{"compound": "β-Li3PO4", "space_group": "Pmn21", "system": "O vacancy, site 2a at 0 0.82 0.83", "method": "r²SCAN with HSE06 band edges", "remark": "further charges may be stable", "number of unpaired spins in charge state +2": 0.00, "number of unpaired spins in charge state +1": 1, "number of unpaired spins in charge state 0": 0.00}
{"compound": "Mg2ZnSeS2", "space_group": "Cmc21", "system": "lithium dopant on a zinc site (Li_Zn)", "method": "r²SCAN with HSE06 band edges", "remark": "further charges may be stable", "number of unpaired spins in charge state 0": 1, "number of unpaired spins in charge state -1": 0.00}
{"compound": "Li2CN2", "space_group": "I4/mmm", "system": "O on N's site", "method": "r²SCAN with HSE06 band edges", "number of unpaired spins in charge state +1": 0.00, "number of unpaired spins in charge state 0": 1, "number of unpaired spins in charge state -1": 0.00}
{"compound": "Al2Ge2O7", "space_group": "C2/c", "system": "germanium-on-aluminum antisite (Ge_Al)", "method": "r²SCAN with HSE06 band edges", "number of unpaired spins in charge state +1": 0.00, "number of unpaired spins in charge state 0": 1, "number of unpaired spins in charge state -1": 0.00}
{"compound": "KNa2BO3", "space_group": "Pmmn", "system": "nitrogen dopant on an oxygen site (N_O), site 4f at 0.54 0.25 0.66", "method": "r²SCAN with HSE06 band edges", "number of unpaired spins in charge state +1": 0.00, "number of unpaired spins in charge state 0": 1, "number of unpaired spins in charge state -1": 0.00}
{"compound": "BaThBr6", "space_group": "Pmma", "system": "selenium dopant on a bromine site (Se_Br), site 4i at 0.07 0 0.86", "method": "r²SCAN+rVV10 with HSE06 band edges", "number of unpaired spins in charge state +3": 0.00, "number of unpaired spins in charge state +1": 0.00, "number of unpaired spins in charge state 0": 1, "number of unpaired spins in charge state -1": 0.00}
{"compound": "lithium orthothioborate (Li3BS3)", "space_group": "Pnma", "system": "chromium dopant on a lithium site (Cr_Li), site 8d at 0.17 0.51 0.6", "method": "r²SCAN with HSE06 band edges", "remark": "further charges may be stable", "number of unpaired spins in charge state +2": 3, "number of unpaired spins in charge state +1": 4, "number of unpaired spins in charge state 0": 5, "number of unpaired spins in charge state -1": 4}
{"compound": "CaAu2O4", "space_group": "I41/a", "system": "cobalt dopant on a calcium site (Co_Ca)", "method": "r²SCAN with HSE06 band edges", "number of unpaired spins in charge state +1": 4, "number of unpaired spins in charge state 0": 3}